First-principles data

When SrCaLi2P2 (P-3m1, No. 164) is calculated with PBEsol, the calculated band-gap energy is 0.98 eV.